- LiCaFe4P4 (Cmmm): r2SCAN net spin moment 0.00 μ_B/atom
- ZnTe incorporating 30% MgTe and 10^20.7 silver atoms per cm³, grown at 1000 °C with anion share 1 under a hydrogen pressure of 10^−1 bar and subsequently heat-treated at 500 °C: VASP (PBEsol with hybrid band edges) EA − EV 0.244 eV, dopant supersaturation 0.0434 eV
- Rb3W2Br9 (P63/m), interstitial H: r²SCAN+rVV10, against HSE06's band edges donor ionization energy ΔED from the conduction band edge 1.28 eV, defect acceptor level above the valence band edge 1.38 eV, distance of the deepest charge transition level from the closer band edge 0.60 eV
- BaBeS2(120) slab (P21/c): r²SCAN+rVV10 surface energy per unit area 0.60 J m⁻²
- Mg2Ni2GeSi (P4/nmm): r2SCAN enthalpy of formation -0.36 eV atom⁻¹
- WS2 incorporating 10% MoS2 and 10^20.55 niobium atoms per cm³, grown at 800 °C with anion share 1 under a hydrogen pressure of 10^−2 bar and subsequently heat-treated at 500 °C: VASP (PBEsol) (remark: hydrogen from H2 or its compound with the anion, whichever gives it the lower chemical potential) decimal logarithm of the hole number density per cubic centimetre 20.55, log10 of the solubility limit in cm⁻³ 20.67, dopant supersaturation -0.0759 eV
- RbI5 (Cc): r²SCAN+rVV10 enthalpy of formation -0.57 eV atom⁻¹
- ThOTe (P4/nmm): r²SCAN+rVV10 enthalpy of formation -2.93 eV atom⁻¹
- BaSn(BO3)2 (R-3): DD-r²SCANH with spin-orbit coupling offset of the lowest direct gap above the band gap computed with DD-r²SCANH 0.30 eV
- CN on the Si face of 3C-SiC(111) at +1% strain: PBEsol (remark: counted from the hydrogen-terminated face) induced surface stress -2.32 N/m
- CaPbCl4 (C2/m): vdW-DF-cx net spin moment 0.00 μ_B/atom
- CuI grown at 350 °C with anion share 0.81, incorporating 20% CuBr and 10^16.5 sulfur atoms per cm³: HSE (33% exact exchange) defect energies in mass action decimal logarithm of the hole number density per cubic centimetre 20.15, log10 of the compensating charge concentration in cm⁻³ 14, log10 of the solubility limit in cm⁻³ 17.44, dopant supersaturation -0.117 eV
- BaW2S7 (C2): r²SCAN+rVV10 enthalpy of formation -0.83 eV atom⁻¹
- CaMgSi (P63/mmc): PBEsol net spin moment 0.00 μ_B/atom
- Ta3Sn (Pm-3n), (100) surface: r2SCAN surface energy per unit area 2.26 J m⁻²
- LuRu2Ge2 (I4/mmm): r²SCAN+rVV10 volumetric mass density 10.16 g cm⁻³, energy relative to the most stable decomposition products -21 meV atom⁻¹, cohesive energy 5.86 eV atom⁻¹, N(EF) 0.44 per eV per atom
- CdTe grown at 1000 °C with anion share 0.7, incorporating 50% ZnTe and 10^18.2 arsenic atoms per cm³: VASP (PBEsol with hybrid band edges) decimal logarithm of the hole number density per cubic centimetre 17.97, EA − EV 0.0612 eV, log10 of the compensating charge concentration in cm⁻³ 16.22, dopant supersaturation -0.205 eV
- NbPt2 (Immm), (013) surface: PBE surface energy per unit area 2.10 J m⁻²
- CoNi2Cu2 (I4/mmm): r2SCAN atomic volume 10.9 A^3/atom
- Pb2(SO3)(SO4) (Pm): r2SCAN atomic volume 14.7 A^3/atom
- Tl2SrTa2O7 (I4/mmm): r2SCAN atomic volume 15.2 A^3/atom
- Ca2BiBr (R-3m): r²SCAN+rVV10 enthalpy of formation -1.48 eV atom⁻¹
- AlSi5As8 (P-42m): r2SCAN atomic volume 21.9 A^3/atom
- La3AsS3 (Pnma): r²SCAN+rVV10 volumetric mass density 5.20 g cm⁻³, energy relative to the most stable decomposition products 100 meV atom⁻¹, cohesive energy 5.82 eV atom⁻¹